First-principles data

Q: What does DD-PBE0 on HSE06 geometries give for Cd_Sn in cassiterite (SnO2) (charge -1, spin 1/2, about C2h symmetry, nucleus: Sn with 6 O at 2.04 to 2.07 Å, 2.04 Å from the atom with the most spin, mean of 2 alike) (remark: the isotropic part lacks core polarization)?
A: The isotropic ¹¹⁹Sn hyperfine coupling constant A_iso is 147 MHz and the axial component b of the tin-119 hyperfine tensor (A∥ = A_iso + 2b) is -2.34 MHz.